Nb(N(CH3)2) adsorbed on Si-terminated NbSi2(10-12) by rev-vdW-DF2 => shortest Nb–Si bond length between adsorbate and surface 2.58 Å, minimum Nb-Nb bond length between adsorbate and surface 3.22 Å, Nb–N bond length in the adsorbate 1.98 Å, longest intra-adsorbate C-N bond length 1.46 Å, Nb–C bond length in the adsorbate 2.73 Å